Simulation summary

According to hybrid DFT (HSE06), an antimony dopant on a tellurium site (next to 4 Cd) in Cd5MgS4Te2 [P3m1] (1 in 8) has a theoretical gap between filled and empty levels of 0.000 eV.
At the PBEsol+D3(BJ) level, Sb substituting for Se (site 4 of 8) in Cd7HgSe8 [P3m1] (1 in 24) shows a theoretical gap between filled and empty levels of 0.000 eV.
At the r2SCAN0 level, an indium dopant on a titanium site (site 2 of 3) in Ti6Li2O13 [C2/m] (1 in 12) shows a theoretical gap between filled and empty levels of 3.295 eV, a net spin moment of the cell of 1 μB and a largest spin moment on one atom of 0.774 μB.
According to r2SCAN0, a neutral interstitial hydrogen atom in SnRu [Pm-3m] (32-atom cell) (remark: doubtful: the moment doesn't fit the electron count, so bands are partly filled on this k-mesh) has a theoretical gap between filled and empty levels of 0.000 eV, a net spin moment of the cell of 1.5 μB and a largest spin moment on one atom of 0.252 μB.
According to hybrid DFT (HSE06), Ag6GeSO8 [I41/amd] has a theoretical gap between filled and empty levels of 0.800 eV.
At the DFT (r2SCAN) level, a tellurium dopant on an iodine site in Zn2NI [Pnma] (1 in 8) shows a theoretical gap between filled and empty levels of 0.724 eV.
At the revTPSS level, a neutral interstitial argon atom in zinc-blende GaSb [F-43m] (32-atom cell) shows a theoretical gap between filled and empty levels of 0.141 eV.
At the DFT (r2SCAN) level, SnGe5Si2 [Pmm2] shows a theoretical gap between filled and empty levels of 0.191 eV.
At the SOGGA level, a platinum dopant on a magnesium site in rock-salt MgSe (1 in 16) shows a theoretical gap between filled and empty levels of 0.560 eV.
According to AK13, a neutral aluminum vacancy defect in AlInO2 [R-3m] (28-atom cell) has a theoretical gap between filled and empty levels of 0.000 eV.
According to CAM-B3LYP, a nitrogen dopant on an oxygen site (site 1 of 2) in CrPO4F [C2/c] (1 in 16) has a theoretical gap between filled and empty levels of 4.838 eV, a net spin moment of the cell of 7 μB and a largest spin moment on one atom of 1.810 μB.
According to GW (G0W0 from r2SCAN), a sodium dopant on a barium site (site 2 of 2) in TiBaO3 [C2221] (1 in 6) has a theoretical gap between filled and empty levels of 1.757 eV.